Simulation summary

Ga2BaO4 (space group P63) by a photodiode's simulation (drift-diffusion, with HSE06's gap and AMSET on r2SCAN's bands) → η × f_3dB 0.00 GHz, QE at 266 nm 0.00 %
Al2MgS4 (space group R-3m) by a photodiode's simulation (drift-diffusion, with HSE06's gap and AMSET on r2SCAN's bands) → η × f_3dB 0.00 GHz, QE at 430 nm 0.00 %